Calculations on ZnPtMg2 (space group Fm-3m, no. 225) with r²SCAN+rVV10 yield a bandwidth of hyperbolic dispersion of 0.00 eV, a C* of 4, a L* colour parameter of 91, an a* value of -4, a color coordinate b* of 1 and a minimum plasma frequency over polarization directions of 7.95 eV.
With r²SCAN, we obtain for Ni3InGaS2 (space group R-3m) an average volume per atom of 15.3 A^3/atom.
With r²SCAN, we obtain for Al4Au4Na (space group I422, no. 97) an average volume per atom of 20.4 A^3/atom.
With r²SCAN+rVV10, we obtain for IrGa3TeS2 (space group Cm, no. 8) a static dielectric constant of 17.6.
Calculations on AlCoSm2O6 (space group R-3, no. 148) with r²SCAN+U yield a shear modulus G of 116 GPa and a Young's modulus (Y) of 295 GPa.
With r²SCAN+rVV10, we obtain for BeNaAs (space group P63/mmc, no. 194) a hole effective mass in the heaviest direction of 6.384 m_0, a separation ΔE between the top valence band and the next lower band at the hole band edge of 0.00 eV, a larger of the average electron and hole effective masses of 0.55 m_0 and a contrast between the preferred directions of electrons and holes of 10.1.
Calculations on FeNi2LiO4 (space group I4/mmm, no. 139) with HSE06 yield a net magnetic moment μ of 0.00 Bohr magnetons per atom.
Calculations on La2BaO4 (space group Pnma, no. 62) with HSE06 yield a net magnetic moment μ of 0.00 Bohr magnetons per atom.
With HSE06, we obtain for WZnO2Cl4 (space group Cm, no. 8) a calculated VBM–CBM gap of 2.81 eV.
With HSE06, we obtain for HgK2Cs2S2 (space group P3m1, no. 156) a calculated VBM–CBM gap of 2.09 eV.
With r²SCAN, we obtain for Dy4Ge3Se3S9 (space group R3c, no. 161) a mass density of 5.49 g/cc and an energy relative to the most stable decomposition products of 42 meV atom⁻¹.
Calculations on Ti6K2O13 (space group C2/m, no. 12) with r²SCAN yield a ΔHf of -3.16 eV atom⁻¹.
Calculations on Na2Ti5O11 (space group C2/m) with r²SCAN yield a static dielectric constant of 40.7.
Calculations on RbAuTe (space group Pmma) with r²SCAN yield an electronic dielectric constant of 6.19.
With r²SCAN, with a whole hole, we obtain for Rb2LiAlF6 (space group R-3m) (element: Li, hole: whole) an energy of the first inflection in the lithium K-edge XANES in the full core-hole (FCH) approximation of 61.80 eV, a Li K-edge first-peak energy with a full core hole of 62.30 eV, a X-ray absorption cross section at the first maximum of the lithium K edge in the full-core-hole approximation of 27.13 Mb and a Li K-edge XAS energy at maximum intensity, E_max (FCH) of 62.30 eV.
Calculations on BaAsS3 (space group P21/c, no. 14) with HSE06 yield a calculated VBM–CBM gap of 3.27 eV.